Simulation summary

Crystal, Space group, Case, Method, Total energy per atom referenced to zero strain [meV atom⁻¹], "σ (uniaxial, tension positive) [GPa]"
rock-salt cadmium monoxide, -, -1.5% axial strain in the [001] direction, MACE-MPA-0 (machine-learned potential), 1.158, -1.866
Ti7CoCu8, Pmm2, +1.5% axial strain in the [001] direction, MACE-MPA-0 (machine-learned potential), 0.853, 1.258